At the r2SCAN+rVV10 level, Hg2TeS (P3m1) shows a formation energy of -0.13 eV per atom.